Calculated properties

[r²SCAN] Sn-doped Σ5 (210)[001] symmetric tilt grain boundary of bcc Mo, site of lowest segregation energy, one solute atom per 0.89 nm²: shortest Sn-Mo distance from the solute = 2.88 Å, Bader charge of the Sn solute = -0.24 e, Voronoi volume of the Sn solute = 19.3 Å³